Relaxed structures from a DFT study of the aqueous equilibrium [Ce(C2H7O7P2)(H2O)6]²⁺ ⇌ [Ce(C2H6O7P2)(H2O)6]⁺ + H⁺; ligand, in any protonation state: 1-hydroxyethane-1,1-diphosphonate

They can include metastable forms and fragments. Learned potentials proposed many of the starting structures.

A dissolved species (2 C, 1 Ce, 19 H, 13 O and 2 P atoms, charge +2, doublet), relaxed in B3LYP-D4 in a continuum of water:
37
pbc="F F F"
Ce -0.067 -0.047 1.637
O 0.069 1.701 -0.067
P 0.711 1.694 -1.435
O 2.177 1.358 -1.496
O 0.492 3.094 -2.162
C -0.166 0.414 -2.459
C 0.09 0.612 -3.953
O -1.558 0.495 -2.144
P 0.477 -1.216 -1.874
O 0.157 -1.432 -0.433
O -0.067 -2.363 -2.81
O 2.008 -1.24 -2.239
H -0.322 1.581 -4.267
H 1.165 0.596 -4.178
H -0.4 -0.188 -4.529
O 1.1 0.451 3.888
O 2.458 0.225 1.076
O 1.107 -2.257 2.318
O -1.274 1.912 2.836
O -2.36 0.08 0.478
O -1.773 -1.401 3.018
H -0.386 3.493 -2.033
H -2.077 0.048 -2.835
H -0.931 -2.736 -2.557
H 2.414 -0.357 -2.02
H 0.536 0.582 4.666
H 1.778 -0.187 4.164
H 2.937 -0.617 1.058
H 2.557 0.609 0.176
H 0.843 -2.651 3.165
H 0.997 -2.964 1.662
H -2.112 2.168 2.42
H -1.477 1.804 3.779
H -2.158 0.199 -0.479
H -2.894 -0.727 0.536
H -2.602 -0.951 3.246
H -1.45 -1.782 3.85

A dissolved species (2 C, 1 Ce, 19 H, 13 O and 2 P atoms, charge +2, doublet), relaxed in B3LYP-D4 in a continuum of water:
37
pbc="F F F"
Ce 1.375 0.731 -0.521
O -0.801 1.244 0.481
P -2.134 0.551 0.33
O -2.677 0.422 -1.068
O -3.24 1.266 1.228
C -1.946 -1.179 0.985
C -3.296 -1.81 1.325
O -1.088 -1.121 2.129
P -1.072 -2.109 -0.35
O 0.27 -1.511 -0.611
O -1.016 -3.64 0.022
O -2.05 -2.143 -1.581
H -3.967 -1.806 0.456
H -3.154 -2.851 1.654
H -3.768 -1.242 2.138
O -0.253 0.847 -2.546
O 1.553 -0.342 1.793
O 2.689 -0.548 -2.357
O 3.883 0.931 0.103
O 1.544 2.889 0.918
O 2.169 2.669 -2.041
H 0.635 -0.636 2
H 2.767 2.44 -2.77
H -0.222 1.699 -3.007
H 2.193 -1.274 -2.768
H 4.36 1.704 -0.239
H 2.371 3.017 1.409
H -0.272 -3.911 0.59
H -2.935 1.553 2.107
H -1.184 -1.937 2.648
H 4.12 0.878 1.043
H 1.811 0.254 2.514
H 2.586 3.421 -1.591
H 0.837 2.954 1.58
H -1.173 0.762 -2.21
H -2.452 -1.238 -1.701
H 3.539 -0.935 -2.093

A dissolved species (2 C, 1 Ce, 19 H, 13 O and 2 P atoms, charge +2, doublet), relaxed in B3LYP-D4 in a continuum of water:
37
pbc="F F F"
Ce 1.39 0.735 -0.441
O -0.831 1.185 0.52
P -2.138 0.454 0.329
O -2.653 0.343 -1.084
O -3.285 1.121 1.216
C -1.914 -1.29 0.959
C -3.252 -1.965 1.263
O -1.04 -1.326 2.091
P -0.999 -2.169 -0.375
O 0.332 -1.532 -0.593
O -0.919 -3.707 -0.047
O -1.962 -2.181 -1.614
H -3.934 -1.903 0.405
H -3.096 -3.022 1.521
H -3.724 -1.457 2.118
O -0.211 0.839 -2.497
O 1.537 -0.352 1.862
O 2.77 -0.602 -2.159
O 3.873 0.99 0.221
O 1.499 2.848 1.057
O 2.124 2.692 -1.971
H 0.628 -0.688 2.045
H 2.863 3.231 -1.647
H -0.192 1.696 -2.951
H 3.427 -0.116 -2.682
H 4.461 1.415 -0.425
H 2.303 2.985 1.583
H -0.193 -3.977 0.544
H -3.001 1.424 2.097
H -1.528 -1.064 2.889
H 4.066 1.425 1.067
H 1.753 0.25 2.591
H 2.355 2.461 -2.885
H 0.764 2.896 1.689
H -1.135 0.733 -2.177
H -2.38 -1.278 -1.714
H 2.24 -1.096 -2.805

A dissolved species (2 C, 1 Ce, 19 H, 13 O and 2 P atoms, charge +2, doublet), relaxed in B3LYP-D4 in a continuum of water:
37
pbc="F F F"
Ce 1.399 0.72 -0.432
O -0.805 1.166 0.561
P -2.129 0.47 0.358
O -2.666 0.432 -1.05
O -3.247 1.118 1.294
C -1.927 -1.303 0.91
C -3.275 -1.971 1.187
O -1.053 -1.396 2.039
P -1.027 -2.138 -0.461
O 0.321 -1.528 -0.643
O -0.989 -3.693 -0.215
O -1.987 -2.061 -1.701
H -3.954 -1.864 0.33
H -3.136 -3.039 1.402
H -3.741 -1.49 2.06
O -0.223 0.943 -2.457
O 1.534 -0.403 1.855
O 2.76 -0.605 -2.177
O 3.884 0.952 0.269
O 1.509 2.847 1.05
O 2.205 2.671 -1.931
H 0.625 -0.746 2.022
H 2.577 2.426 -2.793
H -0.185 1.814 -2.88
H 3.439 -0.123 -2.676
H 4.388 1.702 -0.085
H 2.315 2.96 1.579
H -0.252 -4.02 0.333
H -2.94 1.38 2.18
H -1.539 -1.155 2.846
H 4.08 0.936 1.219
H 1.739 0.185 2.599
H 2.843 3.291 -1.542
H 0.775 2.891 1.683
H -1.148 0.844 -2.139
H -2.395 -1.148 -1.749
H 2.226 -1.064 -2.846

A dissolved species (2 C, 1 Ce, 23 H, 15 O and 2 P atoms, charge +2, doublet), relaxed in B3LYP-D4 in a continuum of water:
43
pbc="F F F"
Ce 1.137 0.755 1.103
O 0.341 -1.005 -0.391
P -0.645 -2.153 -0.385
O -1.388 -2.416 0.889
O 0.109 -3.52 -0.764
C -1.809 -1.897 -1.814
C -2.987 -2.868 -1.717
O -1.128 -2.164 -3.042
P -2.386 -0.149 -1.808
O -2.734 0.349 -0.45
O -3.596 -0.193 -2.83
O -1.311 0.707 -2.569
H -3.619 -2.636 -0.85
H -3.596 -2.806 -2.629
H -2.612 -3.896 -1.613
O 0.835 1.678 -1.424
O 2.052 -1.426 2.211
O -1.082 2.017 0.869
O 3.167 -0.01 -0.367
O 1.805 3.278 0.87
O -0.685 -0.427 2.523
O 0.82 1.835 3.48
O 3.437 1.216 2.284
H 0.684 -3.463 -1.547
H -0.419 -1.515 -3.183
H -3.977 0.67 -3.077
H -0.51 1.057 -2.064
H 1.6 1.403 -1.957
H 0.822 2.648 -1.477
H 2.899 -1.725 1.844
H 1.452 -2.182 2.113
H -1.729 1.444 0.381
H -1.029 2.841 0.362
H 2.861 -0.593 -1.08
H 3.68 0.686 -0.808
H 2.252 3.658 1.643
H 1.098 3.905 0.651
H -1.447 0.154 2.668
H -1.032 -1.196 1.996
H -0.096 1.857 3.798
H 1.133 2.751 3.549
H 4.184 1.384 1.689
H 3.45 1.946 2.923

A dissolved species (2 C, 1 Ce, 19 H, 13 O and 2 P atoms, charge +2, doublet), relaxed in B3LYP-D4 in a continuum of water:
37
pbc="F F F"
Ce -0.429 1.169 1.025
O 3.209 -1.494 -2.56
P 1.9 -0.601 -2.627
O 2.155 0.837 -2.355
O 1.387 -0.959 -4.071
C 0.634 -1.313 -1.481
C 0.652 -2.84 -1.512
O 0.877 -0.813 -0.158
P -1.032 -0.623 -1.961
O -1.125 0.709 -1.241
O -1.147 -0.65 -3.455
O -2.106 -1.619 -1.34
H -0.106 -3.232 -0.821
H 0.435 -3.212 -2.523
H 1.641 -3.213 -1.208
O -2.892 1.868 0.856
O -1.797 -1.118 1.327
O 1.351 2.35 -0.298
O -0.291 3.552 1.974
O 1.456 0.416 2.586
O -1.336 1.16 3.474
H 3.864 -1.211 -1.896
H 0.387 -0.849 -4.111
H 1.537 -1.357 0.302
H -2.15 -1.536 -0.35
H -3.407 1.415 0.169
H -3.446 1.853 1.652
H -2.586 -1.027 1.886
H -1.277 -1.836 1.725
H 1.678 1.793 -1.054
H 2.139 2.657 0.175
H 0.43 4.109 1.64
H -0.259 3.634 2.941
H 2.094 -0.266 2.323
H 1.257 0.247 3.521
H -1.581 0.282 3.806
H -2.113 1.719 3.639

A dissolved species (2 C, 1 Ce, 21 H, 14 O and 2 P atoms, charge +2, doublet), relaxed in B3LYP-D4 in a continuum of water:
40
pbc="F F F"
Ce 0.982 -1.129 0.133
O -2.776 -0.701 -0.818
P -2.363 0.202 0.303
O -3.605 0.286 1.313
O -1.101 -0.17 1.058
C -2.16 1.961 -0.304
C -3.115 2.231 -1.467
O -2.478 2.891 0.731
P -0.396 2.185 -0.797
O 0.244 0.927 -1.289
O 0.347 2.789 0.449
O -0.457 3.351 -1.859
H -4.142 1.981 -1.163
H -3.075 3.294 -1.739
H -2.852 1.626 -2.344
O -0.585 -1.947 -1.767
O -0.318 -3.254 0.899
O 2.823 -0.282 -1.486
O 2.005 -3.244 -1.011
O 0.909 -1.167 2.776
O 3.265 -1.825 1.205
O 2.022 1.014 1.37
H -3.444 0.802 2.122
H -1.829 2.838 1.451
H 1.002 2.155 0.884
H 0.401 3.725 -2.133
H -0.342 -1.574 -2.628
H -1.458 -1.53 -1.535
H -0.773 -3.681 0.155
H -1.02 -3.044 1.536
H 3.734 -0.245 -1.154
H 2.606 0.624 -1.761
H 2.771 -3.038 -1.57
H 1.354 -3.638 -1.614
H -0.013 -1.094 3.069
H 1.266 -1.953 3.218
H 3.756 -1.113 1.643
H 3.905 -2.251 0.613
H 2.953 1.234 1.204
H 1.961 0.761 2.308

A dissolved species (2 C, 1 Ce, 21 H, 14 O and 2 P atoms, charge +2, doublet), relaxed in B3LYP-D4 in a continuum of water:
40
pbc="F F F"
Ce -1.103 -1.029 1.052
O 1.517 -0.813 -1.602
P 2.422 0.215 -0.979
O 3.773 0.182 -1.852
O 2.761 0.107 0.482
C 1.75 1.935 -1.232
C 1.934 2.436 -2.664
O 2.454 2.818 -0.347
P -0.024 2.05 -0.741
O -0.31 1.244 0.486
O -0.964 1.694 -1.944
O -0.32 3.594 -0.587
H 1.478 3.43 -2.786
H 3.007 2.513 -2.885
H 1.471 1.746 -3.381
O -1.824 0.395 3.077
O -1.139 -0.885 -1.631
O 1.059 -0.709 2.352
O -2.538 -3.007 0.236
O -3.337 0.044 0.373
O 0.635 -2.708 0.175
O -1.397 -2.612 3.039
H 1.729 -0.38 1.687
H -4.119 -0.179 0.902
H -2.09 -3.868 0.198
H 1.108 -2.172 -0.509
H -1.986 1.329 2.87
H -1.619 -1.54 -2.16
H -0.859 -2.418 3.824
H 2.64 2.342 0.482
H 0.313 4.073 -0.02
H 4.517 0.667 -1.455
H -3.598 -0.112 -0.549
H -0.168 -0.995 -1.813
H 0.255 -3.462 -0.303
H 0.989 -0.012 3.022
H -1.256 -3.555 2.855
H -2.602 0.102 3.577
H -1.192 0.712 -1.964
H -3.365 -3.173 0.717

A dissolved species (2 C, 1 Ce, 19 H, 13 O and 2 P atoms, charge +2, doublet), relaxed in B3LYP-D4 in a continuum of water:
37
pbc="F F F"
Ce 1.417 0.797 -0.362
O -0.846 1.244 0.476
P -2.132 0.496 0.226
O -2.564 0.351 -1.213
O -3.236 1.213 1.128
C -1.936 -1.235 0.895
C -3.288 -1.918 1.115
O -1.145 -1.244 2.086
P -0.927 -2.13 -0.357
O 0.407 -1.482 -0.509
O -0.85 -3.658 0.012
O -1.809 -2.185 -1.654
H -3.903 -1.886 0.205
H -3.143 -2.966 1.412
H -3.828 -1.395 1.918
O -0.099 0.902 -2.488
O 1.441 -0.248 1.978
O 2.706 -0.263 -2.367
O 3.899 0.578 0.279
O 1.641 2.845 1.188
O 2.247 2.786 -1.783
H 0.525 -0.586 2.116
H 2.891 2.573 -2.478
H -0.07 1.764 -2.929
H 2.124 -0.696 -3.01
H 4.142 0.81 1.19
H 2.493 3.017 1.62
H -0.167 -3.903 0.663
H -4.156 0.952 0.95
H -1.684 -0.941 2.837
H 4.544 1.035 -0.285
H 1.601 0.383 2.696
H 2.627 3.536 -1.299
H 0.977 2.905 1.893
H -1.035 0.775 -2.216
H -2.23 -1.291 -1.806
H 3.366 -0.933 -2.129

A dissolved species (2 C, 1 Ce, 23 H, 15 O and 2 P atoms, charge +2, doublet), relaxed in B3LYP-D4 in a continuum of water:
43
pbc="F F F"
Ce -0.794 0.882 1.394
O 0.881 -0.487 0.291
P 1.041 -1.807 -0.422
O 2.61 -2.202 -0.431
O 0.172 -2.927 0.06
C 0.782 -1.577 -2.248
C 1.055 -2.873 -3.015
O -0.576 -1.149 -2.431
P 1.81 -0.191 -2.899
O 3.303 -0.6 -2.593
O 1.82 -0.297 -4.481
O 1.373 1.14 -2.419
H 0.423 -3.676 -2.606
H 0.815 -2.737 -4.078
H 2.106 -3.177 -2.924
O -0.94 2.442 3.5
O 0.688 2.414 -0.127
O 1.552 1.607 2.46
O -1.879 0.732 -0.92
O -2.139 3.089 0.893
O -0.177 -0.643 3.423
O -1.858 -1.495 1.18
O -3.209 0.703 2.388
H 3.051 -2.158 0.437
H -1.156 -1.929 -2.437
H 3.416 -1.137 -1.774
H 1.111 0.2 -4.926
H -0.072 2.438 3.935
H -1.584 2.216 4.189
H 0.951 1.938 -0.953
H 0.255 3.229 -0.421
H 2.134 0.851 2.636
H 1.959 2.073 1.711
H -1.888 1.559 -1.425
H -1.385 0.086 -1.48
H -2.079 3.462 0
H -1.885 3.811 1.491
H -0.196 -0.219 4.295
H -0.779 -1.401 3.492
H -2.628 -1.509 0.591
H -1.207 -2.126 0.783
H -3.347 -0.04 2.997
H -3.531 1.486 2.862

A dissolved species (2 C, 1 Ce, 17 H, 12 O and 2 P atoms, charge +2, doublet), relaxed in B3LYP-D4 in a continuum of water:
34
pbc="F F F"
Ce 1.548 0.682 -0.827
O -0.576 -0.407 -1.293
P -1.422 -1.289 -0.403
O -2.744 -1.747 -1.161
O -0.759 -2.515 0.164
C -1.957 -0.259 1.052
C -3.164 -0.867 1.768
O -2.237 1.057 0.572
P -0.483 -0.179 2.163
O 0.679 0.458 1.476
O -0.233 -1.65 2.669
O -0.821 0.657 3.452
H -4.028 -0.865 1.088
H -2.963 -1.9 2.082
H -3.414 -0.271 2.659
O -0.169 2.538 -0.51
O 1.816 -0.012 -3.254
O 4.007 0.504 -0.178
O 2.603 2.748 -1.977
O 1.957 -1.8 -0.213
H 4.376 -0.362 0.058
H 2.704 0.009 -3.647
H 2.437 -2.33 -0.868
H -0.465 2.978 -1.323
H 2.459 2.808 -2.936
H -0.317 -2.283 1.903
H -3.164 -1.069 -1.72
H -0.965 2.09 -0.137
H 4.683 0.942 -0.72
H -2.766 1.539 1.23
H 1.436 -0.867 -3.511
H 1.088 -2.245 -0.09
H 2.348 3.616 -1.626
H -1.495 0.293 4.056

A dissolved species (2 C, 1 Ce, 17 H, 12 O and 2 P atoms, charge +2, doublet), relaxed in B3LYP-D4 in a continuum of water:
34
pbc="F F F"
Ce 1.506 0.702 -0.834
O -0.614 -0.403 -1.284
P -1.446 -1.289 -0.385
O -2.775 -1.754 -1.129
O -0.771 -2.512 0.173
C -1.97 -0.262 1.076
C -3.168 -0.874 1.803
O -2.258 1.054 0.6
P -0.486 -0.179 2.173
O 0.664 0.469 1.476
O -0.222 -1.651 2.67
O -0.815 0.649 3.47
H -4.038 -0.873 1.133
H -2.961 -1.907 2.113
H -3.41 -0.28 2.698
O -0.218 2.55 -0.524
O 1.775 0.001 -3.257
O 3.972 0.532 -0.207
O 2.587 2.795 -1.88
O 1.94 -1.782 -0.234
H 4.36 -0.341 -0.037
H 2.615 0.182 -3.708
H 2.408 -2.301 -0.906
H -0.531 2.986 -1.332
H 3.364 2.662 -2.446
H -0.313 -2.28 1.902
H -3.205 -1.078 -1.682
H -1.004 2.096 -0.138
H 4.654 1.041 -0.673
H -2.781 1.534 1.264
H 1.536 -0.909 -3.496
H 1.075 -2.231 -0.101
H 1.999 3.382 -2.383
H -1.471 0.272 4.085

A dissolved species (2 C, 1 Ce, 17 H, 12 O and 2 P atoms, charge +2, doublet), relaxed in B3LYP-D4 in a continuum of water:
34
pbc="F F F"
Ce 1.541 0.682 -0.838
O -0.579 -0.416 -1.301
P -1.421 -1.298 -0.407
O -2.744 -1.763 -1.161
O -0.754 -2.52 0.163
C -1.958 -0.266 1.046
C -3.163 -0.876 1.765
O -2.244 1.048 0.563
P -0.483 -0.177 2.155
O 0.675 0.463 1.465
O -0.227 -1.646 2.665
O -0.823 0.661 3.442
H -4.027 -0.878 1.087
H -2.958 -1.908 2.08
H -3.413 -0.279 2.656
O -0.187 2.529 -0.536
O 1.807 -0.012 -3.264
O 4.001 0.512 -0.183
O 2.62 2.732 -1.993
O 1.958 -1.799 -0.221
H 4.361 -0.353 0.071
H 2.69 0.013 -3.668
H 2.433 -2.325 -0.883
H -0.487 2.965 -1.349
H 2.213 3.01 -2.83
H -0.311 -2.281 1.901
H -3.17 -1.087 -1.717
H -0.98 2.079 -0.158
H 4.68 0.93 -0.737
H -2.772 1.531 1.221
H 1.421 -0.864 -3.525
H 1.089 -2.244 -0.096
H 2.703 3.543 -1.467
H -1.491 0.293 4.051

A dissolved species with 12 outer waters (2 C, 1 Ce, 43 H, 25 O and 2 P atoms, charge +2, doublet), relaxed in B3LYP-D4 in a continuum of water:
73
pbc="F F F"
Ce -0.626 -0.239 -1.522
O -2.968 0.391 -1.504
P -4.051 -0.169 -0.597
O -5.154 -0.976 -1.213
O -4.672 1.009 0.272
C -3.134 -1.269 0.592
C -3.906 -1.524 1.881
O -1.872 -0.614 0.812
P -2.717 -2.809 -0.322
O -1.758 -2.431 -1.416
O -2.13 -3.876 0.649
O -4.075 -3.437 -0.804
H -4.896 -1.945 1.655
H -3.366 -2.23 2.526
H -4.042 -0.579 2.424
O -1.159 -0.004 -3.981
O 1.019 -0.771 0.377
O 1.14 -1.758 -2.617
O 3.318 1.522 -0.936
O 0.993 1.478 1.861
O 0.752 1.867 -1.761
H 1.017 0.01 0.997
H 1.7 1.747 -1.49
H -0.894 -0.819 -4.471
H 1.537 -2.46 -2.024
H 3.985 1.843 -1.562
H 1.926 1.744 2.031
H -1.135 -3.714 0.861
H -3.967 1.567 0.712
H -1.433 -0.922 1.669
H 3.505 0.559 -0.817
H 1.941 -0.877 0.071
H 0.363 2.51 -1.108
H 0.504 1.506 2.711
H -0.617 0.742 -4.337
H -4.695 -2.708 -1.097
H 1.894 -1.243 -2.946
O 2.295 -3.525 -0.968
H 2.903 -2.848 -0.604
H 1.638 -3.662 -0.253
O -0.348 3.25 0.26
H -0.122 4.196 0.419
H 0.196 2.719 0.893
O 0.191 5.933 0.643
H 0.586 6.135 1.506
H 0.825 6.287 -0.001
O 0.354 -3.357 1.084
H 0.652 -3.569 1.982
H 0.516 -2.387 0.965
O 3.786 -1.151 -0.326
H 4.214 -1.004 0.561
H 4.504 -1.391 -0.932
O 4.797 -0.481 2.086
H 4.434 0.437 2.102
H 4.38 -0.934 2.835
O -0.98 1.481 3.82
H -1.145 1.917 4.669
H -1.641 1.838 3.185
O -0.819 -1.177 3.136
H 0.125 -1.392 3.075
H -0.853 -0.271 3.522
O -2.497 2.021 1.507
H -2.137 1.128 1.315
H -1.882 2.619 1.02
O 0.336 2.233 -4.479
H 0.587 2.218 -3.526
H 1.171 2.14 -4.963
O -0.328 -2.468 -4.864
H 0.299 -2.392 -4.111
H 0.228 -2.543 -5.654
O 3.672 2.02 1.755
H 3.63 2.009 0.768
H 4.106 2.851 1.999

A dissolved species with 12 outer waters (2 C, 1 Ce, 43 H, 25 O and 2 P atoms, charge +2, doublet), relaxed in B3LYP-D4 in a continuum of water:
73
pbc="F F F"
Ce 0.716 0.293 -0.793
O -1.397 0.514 0.334
P -2.709 -0.226 0.215
O -3.322 -0.193 -1.165
O -3.744 0.347 1.263
C -2.399 -1.966 0.78
C -3.7 -2.724 1.049
O -1.618 -1.802 1.971
P -1.333 -2.863 -0.441
O -0.319 -1.929 -1.028
O -0.664 -4.055 0.329
O -2.23 -3.602 -1.477
H -4.347 -2.72 0.161
H -3.493 -3.769 1.322
H -4.237 -2.244 1.878
O -0.979 0.4 -2.737
O 0.948 -0.852 1.54
O 1.939 -1.088 -2.671
O 3.311 0.227 -0.357
O 0.763 2.368 0.811
O 1.636 2.352 -2.182
H 0.022 -1.072 1.804
H 2.372 1.979 -2.719
H -1.038 1.33 -3.052
H 2.452 -1.731 -2.131
H 3.711 0.689 0.415
H 0.994 2.053 1.714
H 0.257 -3.849 0.709
H -3.355 0.988 1.952
H -1.581 -2.651 2.485
H 3.547 -0.727 -0.318
H 1.295 -0.196 2.192
H 2.089 2.963 -1.557
H -0.116 2.823 0.872
H -1.856 0.193 -2.346
H -2.912 -3.046 -2.035
H 2.622 -0.485 -3.033
O 3.421 -2.504 -0.769
H 4.194 -3.066 -0.925
H 2.881 -2.965 -0.085
O -2.775 2.1 2.903
H -2.051 1.748 3.444
H -2.342 2.699 2.243
O 2.88 3.721 -0.072
H 2.87 4.684 0.031
H 2.047 3.387 0.353
O 1.934 1.21 3.01
H 1.909 1.383 3.962
H 2.829 1.475 2.691
O -1.47 -4.073 3.432
H -0.874 -3.992 4.193
H -1.055 -4.743 2.865
O 3.834 0.929 -2.99
H 4.716 1.096 -3.352
H 3.943 0.758 -2.027
O -2.939 2.919 -1.43
H -2.218 3.025 -2.089
H -3.156 1.969 -1.451
O -1.674 3.58 0.892
H -2.166 3.349 0.057
H -1.694 4.547 0.955
O 4.163 1.933 1.608
H 5.08 2.088 1.879
H 3.894 2.711 1.064
O -0.785 3.109 -3.21
H 0.153 2.996 -2.923
H -0.759 3.523 -4.086
O -3.928 -2.22 -2.735
H -3.785 -1.387 -2.204
H -3.646 -2.009 -3.639
O 1.693 -3.398 1.2
H 1.529 -2.454 1.468
H 2.024 -3.857 1.987

A dissolved species with 12 outer waters (2 C, 1 Ce, 45 H, 26 O and 2 P atoms, charge +2, doublet), relaxed in B3LYP-D4 in a continuum of water:
76
pbc="F F F"
Ce 0.03 0.018 -1.256
O -1.826 1.144 -0.062
P -3.305 0.783 0.014
O -4.011 0.612 -1.3
O -4.071 1.844 0.907
C -3.425 -0.832 0.92
C -4.837 -1.086 1.454
O -2.47 -0.8 1.981
P -2.928 -2.131 -0.297
O -1.707 -1.737 -1.059
O -2.761 -3.486 0.461
O -4.185 -2.424 -1.211
H -5.592 -0.976 0.664
H -4.912 -2.1 1.874
H -5.053 -0.36 2.251
O -1.826 0.423 -3.035
O 0.11 -0.88 1.202
O 1.096 -0.027 -3.582
O 2.501 0.278 -0.557
O -0.552 2.376 2.007
O 0.714 2.46 -1.825
H -0.814 -0.748 1.533
H 1.61 2.397 -2.233
H -1.672 1.322 -3.412
H 1.918 0.512 -3.553
H 2.736 0.972 0.107
H 0.128 1.763 2.351
H -1.841 -3.594 0.889
H -3.69 1.931 1.841
H -2.548 -1.595 2.579
H 2.877 -0.571 -0.223
H 0.68 -0.374 1.818
H 0.811 3.055 -1.039
H -0.982 1.891 1.258
H -2.678 0.487 -2.548
H -4.511 -1.614 -1.655
H 1.36 -0.938 -3.855
O 1.06 -2.401 -1.323
H 1.836 -2.466 -0.709
H 0.376 -2.983 -0.956
O 1.67 0.669 2.918
H 1.668 0.948 3.847
H 2.281 1.282 2.438
O 1.043 3.902 0.46
H 0.391 3.485 1.084
H 0.933 4.862 0.536
O 2.822 -1.914 2.966
H 2.441 -1.007 3.004
H 2.115 -2.493 3.293
O -2.932 1.796 3.293
H -2.838 0.825 3.243
H -2.042 2.115 3.01
O 1.6 -2.689 -4.004
H 2.515 -2.962 -4.169
H 1.477 -2.763 -3.03
O -1.177 2.998 -3.748
H -0.74 3.123 -4.604
H -0.444 2.934 -3.089
O -0.438 -3.552 1.624
H -0.04 -2.663 1.451
H 0.22 -4.213 1.36
O 3.064 2.261 1.237
H 3.956 2.629 1.325
H 2.47 3.005 0.971
O -2.335 -2.926 3.607
H -1.564 -3.315 3.144
H -2.007 -2.675 4.484
O 3.199 -2.215 0.314
H 3.085 -2.182 1.303
H 4.055 -2.635 0.146
O 5.493 2.747 -3.757
H 6.249 2.138 -3.762
H 5.799 3.509 -3.24
O 3.121 1.661 -2.874
H 3.251 1.137 -2.056
H 3.994 2.028 -3.145

A dissolved species with 12 outer waters (2 C, 1 Ce, 45 H, 26 O and 2 P atoms, charge +2, doublet), relaxed in B3LYP-D4 in a continuum of water:
76
pbc="F F F"
Ce 0.507 0.359 -1.254
O -1.424 1.186 0.054
P -2.894 0.828 0.011
O -3.587 1.094 -1.297
O -3.681 1.615 1.147
C -3.025 -0.964 0.486
C -4.461 -1.345 0.853
O -2.134 -1.119 1.604
P -2.368 -2.059 -0.86
O -1.173 -1.434 -1.516
O -2.05 -3.433 -0.183
O -3.524 -2.441 -1.833
H -5.152 -1.085 0.04
H -4.54 -2.424 1.045
H -4.763 -0.804 1.76
O -1.363 1.15 -2.986
O 0.522 -0.987 1.039
O 1.2 0.056 -3.712
O 3.035 0.702 -1.036
O 0.947 2.023 0.913
O 0.994 2.717 -2.264
H -0.398 -0.903 1.385
H 1.859 2.701 -2.731
H -1.115 2.067 -3.181
H 0.444 -0.039 -4.31
H 3.367 1.574 -0.734
H 1.474 1.54 1.587
H -1.1 -3.545 0.191
H -3.327 1.473 2.071
H -2.365 -1.933 2.142
H 3.45 0.026 -0.457
H 1.13 -0.56 1.671
H 1.095 3.421 -1.587
H 0.009 1.913 1.156
H -2.218 1.203 -2.503
H -4.028 -1.688 -2.34
H 1.822 -0.685 -3.926
O 1.876 -1.983 -1.4
H 2.53 -1.946 -0.664
H 1.286 -2.72 -1.171
O 0.35 -3.647 0.674
H 0.546 -2.714 0.947
H 0.471 -4.197 1.462
O -2.768 -3.08 3.262
H -3.162 -2.507 3.967
H -1.991 -3.493 3.668
O -2.657 0.811 3.501
H -2.244 0.097 2.962
H -1.925 1.311 3.893
O -3.915 -1.249 4.954
H -3.502 -0.432 4.595
H -3.675 -1.265 5.893
O 4.09 3.303 -0.551
H 4.174 3.255 -1.523
H 3.273 3.83 -0.393
O 3.603 2.533 -3.266
H 3.884 2.616 -4.19
H 3.704 1.591 -3.045
O 2.88 -2.069 -3.936
H 3.821 -1.836 -3.958
H 2.659 -2.176 -2.981
O 3.684 -1.429 0.598
H 4.563 -1.787 0.793
H 3.368 -0.997 1.42
O -4.793 -0.568 -2.96
H -4.482 -0.382 -3.86
H -4.409 0.15 -2.387
O 1.606 4.391 -0.121
H 1.273 5.208 0.278
H 1.311 3.641 0.454
O 4.714 1.968 1.822
H 4.576 2.41 0.955
H 5.534 1.461 1.719
O 2.616 0.392 2.458
H 3.404 0.971 2.26
H 2.563 0.34 3.425
